First-principles data

ordered Ba0.5Sr0.5Cl2 in R-3m by HSE06 -> theoretical least direct gap 6.77 eV, theoretical band gap with spin-orbit coupling 6.71 eV